First-principles data

the surface reaction CHCHCHCHCC(ads) + O(ads) → CHCCHCHCC(ads) + OH(ads) on Mo(110) was studied in r²SCAN+rVV10//rev-vdW-DF2 (remark: not checked against measurements), where its surface reaction energy ΔE, each adsorbate in its own cell equals 0.21 eV.
The reaction C5H7O2* + NH3 → Hacac + NH2* at a full inhibitor layer of acetylacetone (enol) (bound by Hacac → C5H7O2* + ½ H2; 2.5 per nm²) on clean ruthenium (0001) surface (1.57 nm² cell) was studied in rev-vdW-DF2//r²SCAN+rVV10 (remark: r2SCAN+rVV10 missed its lab check on layers' densities and losses), where its reaction energy from the separated reactants to the adsorbed products equals 0.00 eV, its E(separated products) − E(separated reactants) equals 0.85 eV, its energy of the separated products relative to the separated reactants, with surface annealing equals 0.74 eV and its ΔE_des (gaseous product) equals 0.86 eV.